DFT results

According to LAK on r2SCAN geometries, a Zn atom (bonded to 4 O; 2.37 Å from the defect) at interstitial H (charge -1; as a hydroxyl; nearest metals Zn at 2.4 Å, Zn at 2.7 Å, Zn at 2.7 Å, In at 2.8 Å and In at 2.9 Å) in amorphous indium-zinc oxide (2:1 In:Zn) (remark: such values missed their lab check; a learned potential made the glass; it may ionize in a larger cell; metals trap two of the electrons, and in HSE06 such forms are almost never as stable as charge +1; includes a lasting rearrangement of the glass) has a quadrupole coupling C_Q of ⁶⁷Zn of -23.2 MHz.

According to LAK on r2SCAN geometries, a Zn atom (bonded to 4 O; 3.90 Å from the defect) at interstitial H (charge -1; as H on metal; nearest metals Zn at 1.7 Å, Zn at 1.8 Å, Zn at 2.8 Å, Zn at 3.3 Å and Zn at 3.4 Å) in amorphous Ga-Zn oxide (Ga:Zn = 1:5) (remark: such values missed their lab check; a learned potential made the glass; usually not the lowest form at this charge) has a quadrupole coupling C_Q of ⁶⁷Zn of -25.5 MHz.